DFT results

optB88-vdW run on orthorhombic Cu6GaGe (Pmm2) finished: density of electronic states g(E) within roughly 0.4 eV on either side of the Fermi level = 0.294 states/eV per atom
rVV10 run on orthorhombic CaO4Cl2 (Ccce), 2D sheet, 1-layer slab finished: ionization potential (IP) = 5.03 eV
SevenNet-l3i5 (machine-learned potential) run on orthorhombic Fe2GeO5(001) slab (Cmcm), 4.7-Å-thick slab finished: E_surf = 1.12 J m-2
r²SCAN run on monoclinic ZnN6 (C2), Fe-for-Zn substitution (FeZn), substitution level 1/4 finished: energy of substitution = 0.86 eV
r²SCAN run on orthorhombic RbCuF3 (Cmmm), Na-for-Rb substitution (NaRb), substitution level 1/6 finished: a = 8.248 angstrom, b-axis length = 8.246 angstrom, c = 3.965 angstrom, mean distance between the dopant and its 12 nearest neighbours = 2.816 angstrom, volumetric strain based on volume per atom = -3.446 %
PBEsol run on cubic LiBa4B3N6 (Im-3m) finished: calculated electronic band gap = 2.11 eV
r²SCAN run on tetragonal HfZr4CN4 (I4mm), O-for-N substitution (ON) (site 2 of 4), substitution level 1/20 finished: density of electronic states g(E) within roughly 0.4 eV on either side of the Fermi level = 0.276 states/eV per atom
r²SCAN run on La5Ru3Al2 (I213), neutral Al vacancy, 40-atom cell, from the pure elements finished: E_form = 1.77 eV
r2SCAN+SOC run on tetragonal PuPt2Si2 (P4/nmm), Ga-for-Si substitution (GaSi) (4-fold site), 25% Ga doping (remark: not the ground state) finished: density of electronic states g(E) within roughly 0.4 eV on either side of the Fermi level = 0.911 states/eV per atom, total spin magnetic moment of the cell = 10.08 μ_B, largest local spin magnetic moment μ_spin = 4.848 μ_B, largest absolute orbital contribution to an atom's magnetic moment = 1.574 μ_B
rVV10 run on rhombohedral Bi2S2Se (R-3m) finished: C13 = 23.65 GPa, C33 = 42.46 GPa, C44 = 22.50 GPa, Poisson's ratio νH in the Hill approximation = 0.260
r²SCAN run on monoclinic LiSc2RuO6 (P21/c), Ti-for-Sc substitution (TiSc), substitution level 1/8 (remark: not the ground state) finished: energy of substitution = 0.85 eV
r²SCAN run on orthorhombic UScS3 (Cmcm), Sb-for-S substitution (SbS) (site 1 of 2), 16.7% Sb doping finished: density of electronic states g(E) within roughly 0.4 eV on either side of the Fermi level = 0.478 states/eV per atom, spin polarization near the Fermi level = 65.54 %, total spin magnetic moment of the cell = 4.752 μ_B, largest local spin magnetic moment μ_spin = 2.356 μ_B